We ran r²SCAN+rVV10 on the band of the bend of CH bonded to two C and Ru (the 6th highest in wavenumber of 6 such; 2 modes per cell) at the reacting site before the step C5H5* + H* → CpH (earlier: CpH dissociates at a bond to H) on bare Ru(0001) (1.0 nm² cell) (remark: not checked against measurements) and found that its infrared intensity (per cell, field normal to the surface) is 14 km/mol.

When the aqueous oxidation of the Si-Si bond of SiH2(SiH3)-SiH3 (a cluster model of silicon) by H2O2 (2 further explicit waters, etchant at 1 mol/L, an alternative to the lowest path found, multistep oxidation) is calculated with DLPNO-CCSD(T)/CBS//B3LYP-D4 plus ωB97M-V/SMD solvation (remark: this method missed its lab check; a structure keeps a stray imaginary mode), the Gibbs energy barrier at 25 °C (largest rise from the reactants or any minimum reached first) is 130.7 kJ/mol.

We ran DFT-r2SCAN on an O atom (bonded to 3 Ga at 1.83 to 1.86 Å) in amorphous In-Ga-O with In:Ga = 1:5 (pristine structure from quench run 8) (remark: such values missed their lab check; a learned potential made the glass) and found that its quadrupole coupling C_Q of ¹⁷O is 5.05 MHz and its field-gradient asymmetry η is 0.39.

We ran r²SCAN+rVV10 on a lone O ad-atom on W(211) (remark: not checked against measurements; the program warned about an electronic state; the slab's magnetism may be an artefact) and found that its adsorption energy from the free atom (negative if bound) is -7.631 eV.

We ran PBE0-D3(BJ)//ωB97X-D3(BJ) on the gas-phase dissociative electron attachment e⁻ + NbF5(OMe2) → NbF4(OMe2) + F⁻ (remark: not checked against measurements) and found that its thermochemical threshold energy at 0 K is 2.04 eV.

We ran rev-vdW-DF2 on the reaction SiCl3N(CH3)2* → N(CH3)2* + SiCl3* on Co/Si-terminated CoSi2(110) (remark: this method missed its lab check; DFT didn't follow the whole path) and found that its activation barrier from the adsorbed reactant is 0.56 eV and its energy of the transition state relative to the gas-phase reactant is -0.15 eV.

When a C atom (in a molecule with no bond to the surface; bonded to 2 H and 2 C; one of 2 alike) of intact adsorbed BuNH2 on α-cristobalite SiO2(101) with 4.9 single silanols per nm² (coverage 0.61 per nm²) is calculated with HSE06 ΔSCF on r²SCAN+rVV10 geometries (remark: not checked against measurements), the core-level C 1s binding-energy shift (relative to C bonded to 2 H and 2 C in gaseous BuNH2, a mean over 2 such atoms) is -0.27 eV.

When a (01-12)-oriented surface of aluminium nitride (AlN) (P63mc, no. 186) (wurtzite phase, slab thickness 18.3 Å, stepped cut, in-plane cell vectors of 6.21 and 7.96 Å at 67° to each other, N at a depth of 0.28 Å from the outermost atom on one face) is calculated with DFT-r2SCAN (remark: may depend on the slab's thickness), the Bader charge is -2.31 e and the shortest N-Al distance is 1.754 Å.

When the elementary step CH3CH2OH* → CH3CHOH* + H* on F-covered Rh(111) with 9.9 preadsorbed F atoms per nm² (supercell area of 1.01 nm²) is calculated with optB88-vdW//rev-vdW-DF2 (remark: the same calculation in rev-vdW-DF2 missed its lab check on clean surfaces' barriers; it binds differently on the clean surface), the energy of the transition state less that on the clean surface, both relative to the gas is -0.71 eV.

We ran HSE06+D3(BJ) on an O vacancy with added N near the interface of amorphous Al2O3 on monolayer WSe2 (1.7 Å into the a-Al2O3 from interface 1) (remark: one site in one model) and found that its net spin moment (charge state 0) is 1 μB, its length of the N atom's shortest bond, to Al (charge state 0) is 1.823 Å, its intrinsic atomic orbital (IAO) charge of the N atom (charge state 0) is -0.76 e and its largest Hirshfeld spin of one atom, on N (charge state 0) is 0.74 μB.

When Nb-substituted 2H-MoS2 (P63/mmc, 3.12% of Mo replaced, N_Nb = 5.8×10²⁰ cm⁻³) (bulk layered structure, periodically repeated neutral impurities, r2SCAN+rVV10 lattice of the pure host, spin-orbit coupling not included) is calculated with HSE06 on r²SCAN+rVV10 geometries (remark: not checked against measurements), the shift of the valence band edge on doping (aligned at the host's cores) is 0.117 eV, the spectral weight kept by the valence band edge is 97 %, the share of the valence band edge on Nb is 2.6 %, the shift of the conduction band edge on doping (aligned at the host's cores) is 0.027 eV, the spectral weight kept by the conduction band edge is 98 % and the share of the conduction band edge on Nb is 0.4 %.

When the C_O–F_O center in bixbyite diindium trioxide (Ia-3, no. 206) (charge 0, spin 1/2, about C1 symmetry, nucleus: In with 1 C at 2.11 Å and 4 O at 2.14 to 2.28 Å, 2.11 Å from the atom with the most spin) is calculated with r²SCAN on HSE06 geometries (remark: this charge is never the stable one; the isotropic part lacks core polarization), the isotropic ¹¹⁵In hyperfine coupling a is -236 MHz and the axial ¹¹⁵In hyperfine coupling b (A∥ = a + 2b) is 9.77 MHz.

We ran DFT-r2SCAN on an In atom (bonded to 5 O; 3.22 Å from the defect) at an O vacancy holding one H (charge +1; as H on metal; the missing O was bonded to 2 In and 1 Zn; nearest metals Zn at 1.9 Å, In at 2.2 Å, In at 2.5 Å, Zn at 3.2 Å and In at 3.2 Å) in amorphous In-Zn-O with In:Zn = 5:1 (remark: not checked against measurements; a learned potential made the glass; without the cell's charged background, about 0.2 eV higher per unit of positive charge; with the core hole its sign may differ) and found that its initial-state In 1s binding-energy shift (relative to its element's mean in the defect-free film) is 0.42 eV and its initial-state In 1s binding-energy shift (relative to the same atom without the defect) is 0.01 eV.

We ran ωB97X-D3(BJ) on a reaction intermediate of IrF6 + Ga(CH3)3 → Ir(CH3)F5 + Ga(CH3)2F (ligand exchange, gas phase) (quartet, whose only reacting bonds are the old Ir-F and the new Ga-F) and found that its Ga-F distance (bond that the reaction forms) is 2.04 Å and its Ga-F Mayer bond order (bond that the reaction forms) is 0.36.

When the cleavage of adsorbed RuCl4 to adsorbed RuCl3 plus adsorbed Cl on Ru/Si-terminated CsCl-type RuSi(110) precovered to 7.2 CH3 per nm² (supercell area of 0.97 nm²) is calculated with optB88-vdW//rev-vdW-DF2 (remark: the same calculation in rev-vdW-DF2 missed its lab check on clean surfaces' barriers; the saddle has no imaginary mode on a rigid slab; the surface itself rearranges; the layer rearranges into a higher form than its reference, and a lower one may exist), the energy of the transition state relative to the gas-phase reactant is -0.89 eV and the energy of the transition state less that on the clean surface, both relative to the gas is 2.99 eV.

We ran r²SCAN+rVV10 on polar orthorhombic (Pca21) Hf0.75Zr0.25O2 with Si on 3.12% of the cation sites (mechanically free, single SQS configuration Hf23Zr8SiO64, uniform polarization flip, spacer layers turn polar and polar layers turn into spacers) (remark: not checked against measurements) and found that its energy of the reversed state relative to the start, with the dopants left in place is -1.4 meV per formula unit and its spontaneous polarization (half the charge switched along c) is 48.7 μC/cm².

We ran RPBE on r²SCAN geometries on Ag on Nb's site in NbSi2 (P6222) (remark: not checked against measurements) and found that its solution energy (against bulk Ag and bulk Nb) is 3.71 eV.

When Rh on Zn's site in wurtzite ZnO (P63mc) (neutral, 3 unpaired electrons, 1e20 defects/cm³, 300 K, relaxation-time approximation) is calculated with HSE06 (partly with r²SCAN force constants) + T-matrix and Boltzmann transport (remark: the same calculation in r2SCAN missed its lab check; leaves out scattering by the defect's spin or reorientation), the phonon frequency (below which 50% of the heat is carried) is 1.9 THz and the phonon mean free path (below which 50% of the heat is carried) is 120 nm.

When a Sc_Hf center in ordered Hf0.5Zr0.5O2 (Pc, no. 7) (M_tot = 2 μ_B at q = +1, M_tot = 1 μ_B at q = 0) is calculated with DFT-r2SCAN (remark: the same atoms are lower as another defect; one charge would lose its carrier to a band), the mass-weighted displacement ΔQ between the charge states (+1/0) is 2.12 amu^½ Å and the largest displacement of an atom between the charge states (+1/0) is 0.13 Å.

When the reaction SiH3* → SiH2* + H* (decomposition of an adsorbed fragment; the group's H moves to a surface Al atom that is two bonds from its site, and its Si atom bonds to a surface As atom that is three or more bonds from its site) at two bonded surface atoms (Al-SiH3 and As-H) on otherwise clean AlAs(110) surface (cell area 1.36 nm²) is calculated with transition-state theory on rev-vdW-DF2//r²SCAN+rVV10 (remark: r2SCAN+rVV10 missed its lab check on barriers), the log10 of the rate constant of crossing the barrier in s⁻¹ (400 °C) is 6.2, the log10 of the rate constant of crossing the barrier in s⁻¹ (550 °C) is 7.1 and the log10 of the rate constant of crossing the barrier in s⁻¹ (700 °C) is 7.8.

When the etch step *Ta + *OH + HCl(g) + H2O(g) → *Ta-Cl + H2O(g) + H2O(g) (HCl turning OH into H2O, with H2O as the proton's relay) on Ta2O5 (amorphous, OH surface density 4.7/nm²) (site Ta initially bonded to O at 1.90, 1.90, 1.90, 2.04, 2.09 and 2.10 Å, 1.27 nm² cell) is calculated with RPBE//r²SCAN+rVV10 (remark: not checked against measurements; a better way to the gas may need less; a higher saddle may lie on the way; one patch of a glass that a learned potential made; the saddle covers only a later part of the step; the surface is metastable, as it has a lower form), the overall barrier (largest rise from any state to a later one, desorption included) is 1.21 eV.

We ran PBE0-D3(BJ)//ωB97X-D3(BJ) on gaseous GeCl3(hfac) (name: trichloro(hexafluoroacetylacetonato)germane) (remark: not checked against measurements) and found that its vertical ionization energy is 10.44 eV, its adiabatic ionization energy is 9.74 eV, its vertical electron affinity is 1.71 eV, its adiabatic electron affinity is 2.93 eV and its anion vertical detachment energy is 3.60 eV.

When the etch step (*N)2TiF2 + HF(g) + H2O(g) → (*N)TiF3 + *NH + H2O(g) (HF breaking the Ti-N back bond, with H2O as the proton's relay; once the site has reacted with 1 HF; Ti in place of the reacting Si atom; the site also has a dative bond to *NH2) on β-Si3N4(0001) surface with 6.0 NH2 and 6.0 NH groups per nm² (1.50 nm² supercell) is calculated with transition-state theory on rev-vdW-DF2//r²SCAN+rVV10 (remark: r2SCAN+rVV10 missed its lab check on barriers), the log10 of the rate constant of crossing the barrier in s⁻¹ (from the adsorbed state, 25 °C) is -2.1, the log10 of the rate constant of crossing the barrier in s⁻¹ (from the adsorbed state, 250 °C) is 3.7 and the log10 of the rate constant of crossing the barrier in s⁻¹ (from the adsorbed state, 600 °C) is 6.8.

When Re_2/m-HfO2(-111) (clean surface) (lowest-lying isomer found, unreacted with the support) is calculated with DFT-PBEsol (remark: the same calculation in r2SCAN+rVV10 missed its lab check; rests on an intact structure that is metastable against reacting with the surface), the binding energy per atom against isolated adatoms (positive if bound) is 1.59 eV, the energy to detach one atom as an isolated adatom is 3.19 eV, the energy per atom relative to the bulk metal is 4.48 eV and the binding energy per atom against free atoms (positive if bound) is 4.31 eV.

When Cr on Ga's site in α-Ga2O3 (R-3c) (neutral, 3 unpaired electrons, 1e20 defects/cm³) is calculated with HSE06 (partly with r²SCAN force constants) + T-matrix and Boltzmann transport (remark: the same calculation in r2SCAN missed its lab check; leaves out scattering by the defect's spin or reorientation), the lattice thermal conductivity at 300 K (perpendicular to c) is 13.9 W/(m K) and the lattice thermal conductivity at 300 K (along c) is 15.4 W/(m K).

We ran r²SCAN ΔSCF on a Ga atom (neighbours O at 1.84, 1.86 and 1.86 Å; H at 1.66 Å; nearest metal Zn at 2.73 Å; 1.66 Å from the defect) at an O vacancy holding one H (charge +1; as H on metal; the missing O was bonded to 3 Ga; nearest metals Ga at 1.8 Å, Ga at 1.9 Å, Ga at 2.9 Å, Ga at 3.5 Å and Zn at 3.5 Å) in amorphous Ga-Zn oxide (Ga:Zn = 2:1) (remark: not checked against measurements; a learned potential made the glass; without the cell's charged background, about 0.2 eV higher per unit of positive charge) and found that its core-level Ga 2p binding-energy shift (relative to its element's mean in the defect-free film) is 0.25 eV.

When the reaction Zr* + 4 F* + 3 SiH4(g) → Zr vacancy + ZrH3F(g) + 3 SiH3F(g) at a top Zr atom (originally bonded to 6 F) on a-ZrF4 (1.39 nm² supercell) is calculated with HSE06-D3(BJ)//r²SCAN+rVV10 (remark: r2SCAN+rVV10 missed its lab check on which materials etch; one site of one small amorphous model), the overall reaction energy per atom removed is 6.28 eV.

When a Zn atom (bonded to 4 O and 1 H; to 5 O without the defect; 2.15 Å from the defect) at an O vacancy holding one H (charge -1; as H on metal; the missing O was bonded to 2 In and 2 Zn; nearest metals Zn at 1.8 Å, In at 1.8 Å, Zn at 2.3 Å, In at 2.3 Å and Zn at 3.3 Å) in amorphous In-Zn-O with In:Zn = 2:1 is calculated with LAK on r²SCAN geometries (remark: such values missed their lab check; a learned potential made the glass; the structure isn't a minimum in HSE06; it may ionize in a larger cell; metals trap two of the electrons, and in HSE06 such forms are almost never as stable as charge +1), the quadrupole coupling C_Q of ⁶⁷Zn is 25.0 MHz.

When the Sn_C–C_i center in carbon (C) (Fd-3m, no. 227) (charge -1, Cs symmetry, further mode above the host's phonon bands: the 3rd highest of 3 calculated, largest on a C with 4 C as neighbours) is calculated with DFT-r2SCAN (remark: the defect has a further local mode, which wasn't calculated), the harmonic wavenumber is 1385 cm-1.

We ran LAK on r²SCAN geometries on an O atom (bonded to 4 In; to 3 In without the defect; 3.81 Å from the defect) at an O vacancy (charge 0; the missing O was bonded to 4 In; nearest metals In at 2.0 Å, In at 2.1 Å, In at 2.5 Å, In at 2.7 Å and Ga at 3.4 Å) in amorphous InGaZnO_x (In/Ga/Zn molar ratio 4/1/1) (remark: such values missed their lab check; a learned potential made the glass) and found that its quadrupole coupling C_Q of ¹⁷O is 2.88 MHz.

When SiHCH3_ad → CH3_ad + SiH_ad on NiSi(010) (Ni/Si-term., b < a < c) is calculated with rev-vdW-DF2 (remark: not checked against measurements), the reaction energy (each species adsorbed separately) is -0.06 eV.

When a surface O atom (bonded to H and 2 La, and to Ta of the adsorbate; donating an H bond to O; level with the adsorbate-free surface's top heavy atom) beside the adsorbed product of the step O-H* + Ta(NtBu)(NEt2)3 → O-Ta(NtBu)(NEt2)2* + HNEt2 on hexagonal La2O3(0001) hydroxylated to 10.0 OH groups/nm² (θ = 0.83 nm⁻²) is calculated with HSE06 ΔSCF on r²SCAN+rVV10 geometries (remark: its lab check passed, but had no case like this; one of several forms of this termination; the surface is metastable, as it has a lower form; the substrate's O line converged slowly; the product may have lower forms; a little less sure, as it converged slowly), the core-level O 1s binding-energy shift (relative to the substrate's own line) is 2.52 eV.